Formula, Space group, System, Method, Remark, ΔHf [eV/atom]
Sr3Ga4, Immm, -, HSE06 hybrid DFT, doubtful: it includes the strain energy of another functional's geometry, -0.5
IrTi3O, "Cmcm, no. 63", -, r2SCAN+rVV10, doubtful: it includes the strain energy of another functional's geometry, -1.6
Ru2BaO6, "Pbam, no. 55", -, SevenNet-l3i5 (machine-learned potential), -, -1.4
Ga2AsBi, "I-42d, no. 122", -, r2SCAN meta-GGA, -, -0.2
CoTaTe2, "P21/c, no. 14", "ultrathin sheet, 1 layer thick", HSE06+D3(BJ), doubtful: it includes the strain energy of another functional's geometry, -0.1
MgNbCo2, Fm-3m, -, DFT (PBEsol), -, -0.1
Rb2ScAgF6, R-3, -, r2SCAN meta-GGA, -, -3.2
K2H2SSe, P-1, -, DFT (PBEsol), -, -0.7
VTiC, "I41md, no. 109", -, PET-OMat-S (machine-learned potential), -, -0.5
Ta3Pt4, I4/mmm, -, HSE06 hybrid DFT, doubtful: it includes the strain energy of another functional's geometry, -0.8
ordered In0.375Ga0.625P, "Fmm2, no. 42", -, r2SCAN meta-GGA, -, -0.4
Rb3Li3Zn2CdS6, F222, -, SOGGA11, doubtful: it includes the strain energy of another functional's geometry, -1.0